When Ca3Pr5Zn4 in P4/mmm is calculated with r²SCAN, the incompressibility is 35 GPa.